Calculated properties

According to DFT (r2SCAN), titanium selenide (Ti20Se19) (space group P1, #1) has a magnetization of 0.025 T and a spin polarization of the density of states at the Fermi level of 9 %.
According to DFT (r2SCAN), Ti4Pd2Zn5 intermetallic (space group P2/m, #10) has a magnetization of 0.012 T and a spin polarization of the density of states at the Fermi level of 6 %.
According to DFT (r2SCAN), V6MnAl intermetallic (space group Amm2, #38) has a magnetization of 0.023 T and a spin polarization of the density of states at the Fermi level of -8 %.
At the r2SCAN+U level, plutonium titanium fluoride (PuTiF6) (space group P-1, #2) shows a magnetization of 0.54 T.